Calculated properties

compound	system	theory	remark	ΔE_B(Ni 2p3/2) relative to the substrate line [eV]
bare NiSi (010) substrate (Pnma axes, b < a, c)	surface Ni atom (bonded to H and 4 Si, and to Al of the adsorbate; 0.1 Å above the adsorbate-free surface's top heavy atom) beside reacted AlHMe2 (split into CH4Al (on Ni and Si) and CH3 (on Si)), adsorbate coverage of 0.89 per nm²	RPBE ΔSCF on r2SCAN+rVV10 geometries	its lab check passed, but had no case like this; the thin slab distorts; the surface is metastable, as it has a lower form; other products may be lower	-0.25